DFT results

formula & space group & experimental value & functional & remark & result \\
\hline
Li4RuO5 & C2/c & - & DFT-r2SCAN & - & formation energy per atom -1.77 eV/atom \\
Mg2AuGa & Fm-3m & - & DFT-r2SCAN & - & average Bader volume per Mg atom 6.0 Å^3; average Bader volume per Au atom 33.4 Å^3; average Bader volume per Ga atom 26.2 Å^3 \\
AgPuH2Br8 & P-1 & - & r²SCAN+rVV10 & - & hole eff. mass (3° from [101]) 0.83 m₀; effective mass of holes in the b direction 2.4 m₀; hole eff. mass (7° from [10−1]) 23 m₀ \\
WNi6Cu & P4/mmm & - & DFT-r2SCAN & - & magnetization 0.053 T; spin polarisation at the Fermi level -56 % \\
BaNiHfS3 & P21/m & - & DFT-r2SCAN & - & Fermi-level density of states g(EF) in the presence of SOC 0.14 per eV per atom \\
Ag2C2O5 & P1 & - & DFT-r2SCAN & - & conduction-band effective mass at 5° from [11−1] 0.52 m₀; conduction-band effective mass at 12° from [1−10] 0.54 m₀; conduction-band effective mass at 12° from [101] 0.93 m₀ \\
ZrAuAl & P-6m2 & - & DFT-r2SCAN & - & Zr 4d PDOS at EF (states/eV/Zr atom) 1.04; Au 5d PDOS at EF (states/eV/Au atom) 0.10; Al 3p PDOS at EF (states/eV/Al atom) 0.21 \\
SrPbGeO5 & C2/c & - & DFT-r2SCAN & - & average Bader charge of Sr 1.67 e; average Bader charge of Pb 2.21 e; average Bader charge of Ge 2.42 e; average Bader charge of O -1.26 e \\
ZnC2H6 & P21/c & - & r²SCAN+rVV10 & - & shear modulus 5.2 GPa; Young's modulus (Y) 13.5 GPa; transverse contraction ratio 0.29; volumetric mass density 1.92 g/cm³; inverse volume compressibility 10.7 GPa; elastic anisotropy (universal index) 2.3 \\
La3Mg3Al8 & Immm & - & DFT-r2SCAN & - & average Bader volume per La atom 24.6 Å^3; average Bader volume per Mg atom 10.7 Å^3; average Bader volume per Al atom 26.1 Å^3 \\
AcZrAsO2 & Cmcm & - & DFT-r2SCAN & - & position of the reflectivity dip 550 nm; R_min at the reflectivity dip 25 % \\
PdPt5Bi & P4/mmm & - & DFT-r2SCAN & - & calculated band gap with SOC 0.00 eV \\
AcCoH6 & R-3m & - & DFT-r2SCAN & - & ΔE(VB1–VB2) 0.06 eV \\
copper gallium selenide (CuGaSe2) & P3m1 & CuGaSe2 (chalcopyrite, I-42d): Debye temperature 275 K & DFT-r2SCAN & metallic, and in good metals electrons carry most of the heat & K/μ 2.56; speed of longitudinal sound waves 4.22 km/s; transverse speed of sound 2.14 km/s; average elastic wave velocity vm 2.40 km/s; Debye temperature TD 254 K; glass limit of κ_lat 0.60 W/(m K) \\
LiScOS & P21/c & - & DFT-r2SCAN & - & electric field gradient (EFG) Vzz at lithium nuclei 0.22 ×10²¹ V/m²; (Vxx − Vyy)/Vzz at the Li site 0.95; Li NQCC (absolute value) 0.212 MHz; highest Li NQR frequency 0.121 MHz; electric field gradient (EFG) Vzz at scandium nuclei -5.04 ×10²¹ V/m²; (Vxx − Vyy)/Vzz at the Sc site 0.75 \\
Fe3Al8 & C2/c & - & DFT-r2SCAN & - & nearest-neighbour bond length d(Fe–Al) 2.34 Å \\